DFT results

LAK gives interstitial O in a stack of amorphous ZrO2 sandwiched between TiN(001) electrodes (1.9 Å from the electrode's outer plane at interface 1, 8.6×10¹³ per cm²) (remark: one site in one model; includes another atom's leaving its site; includes a wider rearrangement of the stack; the oxide holds a little charge at the Fermi level; only its sign was checked against measurements) a change in the barrier to electrons at the gate electrode (positive when the effective work function goes up) of 0.08 eV. r2SCAN+rVV10 gives a surface Si atom (bonded to 3 Si and 4 Ti, and to O of the adsorbate; level with the adsorbate-free surface's top heavy atom) beside intact adsorbed CF3COOH on clean C54-TiSi2(001) (coverage 0.64 per nm²) (remark: the thin slab distorts; the surface is metastable, as it has a lower form) a shortest Si-Si bond distance of 2.50 Å, a longest Si–Si bond of 2.61 Å, a d_min(Si–Ti) of 2.58 Å, a longest Si-Ti bond distance of 2.98 Å and a surface–adsorbate Si–O bond length of 1.84 Å. detailed balance with unit sticking on rev-vdW-DF2 gives SiI2 adsorbate on Ni-terminated δ-Ni2Si(100) (lattice axes b < a < c) (remark: this method missed its lab check on binding energies; a bond is so stretched that an adsorbate may be little more than its pieces) a log10 k_des (s⁻¹) at 200 °C of -20.7, a log10 k_des (s⁻¹) at 300 °C of -14.1 and a log10 k_des (s⁻¹) at 400 °C of -9.5. HSE06 on r2SCAN geometries gives a metal with a share of the trapped electrons at an O vacancy holding one H (charge -1; with two electrons trapped on metals) in amorphous phase of In-Ga-Zn-O with 5:1:6 cation stoichiometry (remark: such values missed their lab check, which had only other elements; a learned potential made the glass; most sites may ionize in a larger cell; some sites aren't minima in HSE06; some sites include a lasting rearrangement of the glass; most sites are probably less stable than at charge +1) a 5-site mean of the magnitude of C_Q = eQV_zz/h for In-115 bound to 4 O of 213 MHz. ωB97M-V//ωB97X-D3(BJ) gives the gas-phase dissociative electron attachment e⁻ + GeMe(NH2)2 → Ge(NH2)2 + CH3⁻ (remark: not checked against measurements) a 0 K thermochemical threshold energy of 0.92 eV. r2SCAN gives an In atom (neighbours O at 2.04, 2.10, 2.11 and 2.34 Å; H at 1.87 Å; nearest metal In at 3.36 Å; 1.87 Å from the defect) at interstitial H (charge -1; as H on metal; nearest metals In at 1.9 Å, In at 2.0 Å, In at 2.7 Å, In at 2.9 Å and In at 3.4 Å) in amorphous indium-zinc oxide (5:1 In:Zn) (remark: not checked against measurements; a learned potential made the glass; usually not the lowest form at this charge; includes a lasting rearrangement of the glass; without the cell's charged background, about 0.2 eV higher per unit of positive charge; with the core hole its sign may differ) an initial-state contribution to the In 1s binding energy shift from the average over In atoms in the defect-free film of -0.18 eV and an initial-state chemical shift of the In 1s XPS binding energy from the same atom's defect-free value of -0.10 eV. ωB97X-D3(BJ) gives the gas-phase reaction CoCp(CO) + Si(OH)(NH2)3 → CoH(OSi(NH2)3)Cp(CO) (second reactant: a molecular model of a silanol on nitride; surface modeled: silicon nitride) an activation entropy ΔS‡ at 298 K and 1 bar (triplet pathway, relative to isolated reactants) of -182.3 J/(mol K) and a change in zero-point energy on going from the free reactants to the triplet transition state of -9.9 kJ mol⁻¹. r2SCAN+rVV10 gives a freestanding HfO2 membrane with (112) faces and 8 cation layers, derived from the tetragonal P42/nmc polymorph (indexed on a 3.6 × 3.6 × 5.2 Å cell, at +1.5% biaxial strain, bare) (remark: not checked against measurements; it may have no barrier to the lower form; only metastable) a ⟨q_Bader⟩ of cations in cation layer 7 (numbered from the higher-E_vac side) of 2.68 e and a ⟨q_Bader⟩ of cations in cation layer 8 (numbered from the higher-E_vac side) of 2.56 e. LAK on r2SCAN geometries predicts that an O atom (bonded to 1 In and 3 Zn; 3.04 Å from the defect) at interstitial H (charge -1; as a hydroxyl; nearest metals Zn at 2.2 Å, Zn at 2.4 Å, Zn at 2.4 Å, Zn at 2.4 Å and Zn at 2.4 Å) in amorphous In-Zn oxide (In:Zn = 1:3) (remark: such values missed their lab check; a learned potential made the glass; it may ionize in a larger cell; metals trap two of the electrons, and in HSE06 such forms are almost never as stable as charge +1) has a ¹⁷O NMR quadrupolar coupling parameter C_Q of 1.46 MHz. PBEsol predicts that P21/c monoclinic ZrO2 doped with Ce on 12.5% of cation sites, dopants filling adjacent cation planes in turn, planes normal to b of the polar phase (stress-free, Zr28Ce4O64 cell) has a mean static relative permittivity at constant strain of 22.6, a smallest principal static relative permittivity, strain-clamped of 19.1, an intermediate principal static dielectric constant at constant strain of 23.3 and an ε_max^S (static, largest principal value) of 25.4. HSE06 gives an interstitial O2 molecule in amorphous In-Ga-Zn oxide (In:Ga:Zn = 2:1:2) (mean over sites beside voids) (remark: a learned potential made the glass; not checked against measurements, and a related check on crystals missed) a (−2/0) level's depth below the conduction band minimum of 0.41 eV, a (−1/0) level's depth below the conduction band minimum of 0.56 eV and a (−2/−1) level's depth below the conduction band minimum of 0.25 eV. HSE06+rVV10 on r2SCAN+rVV10 geometries gives one Y atom on free-standing graphene with a six-atom hole (one ring) whose 6 rim atoms each carry one H (remark: the same calculation in r2SCAN+rVV10 missed its lab check) an E_ads at the most favorable site, referenced to the isolated atom, positive for binding of 2.16 eV, a saddle-point energy for passing through, measured from the free-atom limit of -0.78 eV, a relative energy of the deepest site (zero: adatom on pristine sheet) of -0.46 eV and an energy difference between the penetration transition state and an adatom on the pristine sheet, positive if the transition state is higher of 0.92 eV. r2SCAN+rVV10 predicts that the HF adsorption complex on OH-covered amorphous InGaZnO4, with 6.9 OH groups/nm² (coverage 0.86 per nm², intact) (remark: one small patch, and a learned potential made the glass; the surface is metastable, as it has a lower form; at best metastable, as a reacted form is lower in r2SCAN+rVV10; a bond of the surface opens) has a length of the shortest F-H···O H-bond, measured from the adsorbate H atom to the acceptor of 1.30 Å and a largest change in F-H bond length on adsorption of 0.149 Å. ωB97M-V//PBE0-D3(BJ) predicts that the gas-phase reaction Sb(NEt2)3 → Sb(NHEt)(NEt2)2 + C2H4 (remark: not checked against measurements) has a Δ‡H at 298 K (one step) of 260.9 kJ mol⁻¹, a one-step Gibbs energy of the transition state relative to the reactants at 298 K and 1 bar of 262 kJ mol⁻¹, a one-step Gibbs energy of the transition state relative to the reactants at 500 K and 1 bar of 262 kJ mol⁻¹ and a one-step Gibbs energy of the transition state relative to the reactants at 700 K and 1 bar of 262 kJ mol⁻¹. HSE06 predicts that a vacancy on the oxygen sublattice in rutile TiO2 (P42/mnm) (charge 0, spin 1, about C1 symmetry, nucleus: O with 3 Ti at 1.88 to 2.03 Å, 2.03 Å from the atom with the most spin) has a ¹⁷O Fermi contact term of 3.01 MHz, an anisotropic ¹⁷O hyperfine coupling constant b (A∥ = a + 2b) of -1.35 MHz, a local spin population from Voronoi analysis of 0.014 electrons, a net s-electron spin within the atom's projector augmented-wave sphere of -0.001 electrons and a spin-up minus spin-down p occupation in the atom's PAW sphere of -0.008 electrons. HSE06 on r2SCAN geometries gives an O atom (bonded to 2 Ga and 1 Zn; 2.63 Å from the defect) at interstitial H (charge +1; as a hydroxyl; nearest metals Zn at 2.3 Å, In at 2.6 Å, In at 2.8 Å, Ga at 2.8 Å and Zn at 3.3 Å) in amorphous phase of In-Ga-Zn-O with 1:1:2 cation stoichiometry (remark: such values missed their lab check; a learned potential made the glass) a ¹⁷O NMR quadrupolar coupling parameter C_Q of 5.04 MHz. PBEsol gives a potassium adatom on copper (100) (remark: the same calculation in r2SCAN+rVV10 missed its lab check on metal adatoms) an E_ads (vs. isolated atom, negative = bound) of -2.206 eV. ωB97M-V//ωB97X-D3(BJ) gives the gas-phase ion-pair formation e⁻ + HfF(NMe2) → HfF⁺ + NMe2⁻ + e⁻ (remark: not checked against measurements; spin-contaminated) a 0 K thermochemical threshold energy of 10.50 eV. HISS + one-dimensional multiphonon theory with HSE06 coupling predicts that iridium incorporated on the silicon sublattice in alpha-quartz SiO2 (P3221) (net spin 2 μB at charge +1 and 3 μB at charge 0, in a metastable form at charge +1) (remark: from an extrapolated curve; such values missed their lab check badly, and real capture can be far faster) has a hole trapping cross-section at 300 K, direct multiphonon mechanism, trap charge 0 before capture of 2.9e-17 cm². r2SCAN+rVV10//rev-vdW-DF2 predicts that Ni(CH3N(CH3)CH2C(CH3)O)(dmap) adsorbed on Si-terminated NiSi2(111) (dmap: 1-dimethylamino-2-propoxide) (remark: the same calculation in rev-vdW-DF2 missed its lab check) has a formation energy relative to Ni(s), CH4(g), H2O(g), NH3(g) and H2(g) of 7.88 eV. r2SCAN+rVV10 predicts that a surface Si atom (bonded to 3 Si, and to C of the adsorbate; 0.2 Å below the adsorbate-free surface's top heavy atom) beside reacted GaEt3 (split into C4H10Ga (on Si) and C2H5 (on Si)) on unpassivated silicon (100) in the p(2×2) tilted-dimer structure (coverage 0.85 per nm²) (remark: other products may be lower) has a shortest Si-Si bond distance of 2.38 Å, a longest Si–Si bond of 2.42 Å and a surface–adsorbate Si–C bond length of 1.89 Å. B2GP-PLYP-D3(BJ)//ωB97X-D3(BJ) gives the gas-phase dissociative electron attachment e⁻ + PH2(OtBu) → PH2⁻ + OtBu (remark: not checked against measurements) a 0 K thermochemical threshold energy of 2.24 eV. ωB97M-V//ωB97X-D3(BJ) gives the gas-phase dissociation RuH(PF3)3 → RuH(PF3)2 + PF3 (remark: not checked against measurements) a BDE at 0 K of 1.61 eV. collision theory for hard spheres 5 Å across gives the gas-phase oxidative addition IrCp(CO) + HCl → IrHCpCl(CO) (remark: not checked against measurements; no saddle was found, and the real rate may be far lower; needs a change of spin, so may be far slower; may be far slower at low pressure) an upper limit on log10 of the high-pressure limiting rate coefficient in cm³ molecule⁻¹ s⁻¹ for the singlet channel at 100 °C of -9.4, an upper limit on log10 of the high-pressure limiting rate coefficient in cm³ molecule⁻¹ s⁻¹ for the singlet channel at 200 °C of -9.4, an upper limit on log10 of the high-pressure limiting rate coefficient in cm³ molecule⁻¹ s⁻¹ for the singlet channel at 300 °C of -9.3 and an upper limit on log10 of the high-pressure limiting rate coefficient in cm³ molecule⁻¹ s⁻¹ for the singlet channel at 400 °C of -9.3. rev-vdW-DF2 gives surface decomposition of SiCl3CH3* to SiCl2CH3* + Cl* on the Si termination of Mo3Si(110) (remark: not checked against measurements) a ΔE_r (each adsorbed species calculated separately) of -0.89 eV. r2SCAN predicts that Pb substituting for Rh at an intrinsic stacking fault (ISF) on (111) in Rh (Fm-3m) (remark: not checked against measurements) has a ΔE_seg (site adjacent to the fault plane, nearest position, negative = segregation favored) of -0.108 eV. PBEsol ΔSCF on r2SCAN geometries gives a vacancy on the nitrogen sublattice in beta-Si3N4 (charge +3, on the N site with 3 Si at 1.73 Å, atom: N with 3 Si at 1.66 to 1.77 Å, 2.8 Å from the defect) (remark: such values missed their lab check) a N 1s binding energy shift with respect to the corresponding site in the pristine bulk of 2.07 eV and a N 1s core-level shift with respect to the site-averaged pristine bulk value of 2.17 eV. scalar-relativistic MP2 predicts that an isolated pair of neutral Ga and Pb atoms (lowest electronic state found, spin-unrestricted) (remark: unlike r2SCAN's) has a net number of unpaired electrons at 2 Å of 3. r2SCAN predicts that C at the Rh/TiN coincidence phase boundary with (111) planes facing each other and Ti-terminated TiN (one solute atom per 1.00 nm², matched at 16:13 surface cells, rotated by 13.9°, TiN strained by -0.4% and -0.4%) (remark: this method missed its lab check; an idealized interface, with no sites tried inside the TiN; the conductor would break within itself first) has a Δ(2γ_int) per solute atom in the Rice-Wang model, solute on the TiN fracture surface (negative = embrittling) of -0.20 eV and a solute-induced change in the work of separation per unit area, with the solute left on the TiN fracture surface of -0.03 J m-2. HSE06 on r2SCAN+rVV10 geometries gives zb-Al0.75Sc0.25N with 12.5% of the cations replaced by Mg and 4.17% of the N sites left vacant for charge compensation (stress-free, one quasi-random Al30Sc12Mg6N46 cell) (remark: not checked against measurements) a total energy relative to the wurtzite structure of 119.2 meV per formula unit. r2SCAN-D4//ωB97X-D3(BJ) predicts that the gas-phase protolysis Cu(acac)2 + HI → Cu(acac)I + Hacac (Hacac: acetylacetone (enol), acac: acetylacetonate) (remark: the same calculation in ωB97M-V missed its lab check on transition metals' reaction enthalpies) has a ΔH_r(T = 298 K) of -14.8 kJ mol⁻¹. ωB97M-V//ωB97X-D3(BJ) predicts that the oxidative addition reaction Ni(CO)3 + Si2H6 → Ni(SiH3)2(CO)3 in the gas phase (remark: this method missed its lab check on activation energies) has a 298 K activation enthalpy for the singlet channel measured from the separated-reactant asymptote of 12.6 kJ mol⁻¹.